First-principles data

[DFT-HSE06] AuCaP (P-6m2): theoretical band gap Eg = 0.00 eV
[DFT-HSE06] KFeO3 (Pm-3m), spins parallel: D(E) averaged from about 0.4 eV below to about 0.4 eV above EF = 0.269 states/eV per atom, near-EF spin polarization = -54.58 %, largest atomic spin magnetic moment = 3.173 μB
[HSE12s] GeBr4 (C2/c), at 8 GPa: theoretical minimum direct band gap = 4.037 eV
[r2SCAN+D3(BJ)] C3H5As3O8 (Cmc2_1): harmonic mean of the directional hole effective masses = 2.010 m0
[DFT (LDA)] CoMgMn2 (F-43m) (remark: doubtful: it includes the strain energy of another functional's geometry): E_form = 0.31 eV atom⁻¹
[DFT-HSE06] CoSiV (R-3m): Debye temperature from elastic constants = 568.2 K
[optB88-vdW] Hf2RePt (P4/mmm): bulk modulus K = 196 GPa
[DFT-PBEsol] ordered HfSn0.5Ge0.5O4 (Pmmn): electron effective mass m* = 0.38 m0
[DFT-r2SCAN] O6SnTa2 (C2/m): harmonic mean of the directional hole effective masses = 1.642 m0
[DFT-PBEsol] Yb2FeH6 (Fm-3m) (remark: doubtful): harmonic mean of the directional hole effective masses = 6.244 m0
[PBE0] Sb2S3 (antimony trisulfide) (R-3c): absorption edge at α = 10 μm⁻¹ = 2.983 eV, reflectivity at 589 nm = 27.31 %, refractive index n (λ = 589 nm) = 3.189, imaginary refractive index (589 nm) = 0.000, refractive index n (λ = 193 nm) = 2.033, imaginary refractive index (193 nm) = 2.317 [observed: Sb2S3 (Pnma): refractive index 3.308 (at 1550 nm, crystalline state, ellipsometry)]
[optB86b-vdW] AgLa2Pb (Fm-3m): D(E) averaged from about 0.2 eV below to about 0.2 eV above EF = 1.055 states/eV per atom, average Fermi velocity = 2.321 10⁵ m/s, VRH shear modulus G = 14.90 GPa, Hill-averaged Young's modulus = 40.99 GPa, elastic stiffness c11 = 65.44 GPa, elastic stiffness c12 = 49.50 GPa